We ran PBEsol ΔSCF on r2SCAN+rVV10 geometries on a Si atom (in ClH2Si; bonded to 2 H and Cl, and to 5 Cu of the surface) of the adsorbed product of the step SiH2Cl2 → SiH2Cl* + Cl* on bare Cu(110) (coverage 0.93 per nm²) (remark: not checked against measurements; the product may have lower forms) and found that its work-function-corrected Si 2p3/2 BE shift (adsorbate-free surface Φ added) relative to Si coordinated by 2 H and 2 Cl in gas-phase SiH2Cl2 is -3.48 eV.
When a Si atom (in F3Si; bonded to 3 F, and to O of the surface) of reacted SiF4 (split into F3Si (on Hf and O) and F (on Hf)) on clean m-HfO2(001) (surface coverage 0.95 nm⁻²) is calculated with HSE06 ΔSCF on r2SCAN+rVV10 geometries (remark: not checked against measurements; the surface is metastable, as it has a lower form; other products may be lower), the Si 2p3/2 core-level shift with respect to Si bound to 4 F atoms in gaseous SiF4 is -1.52 eV.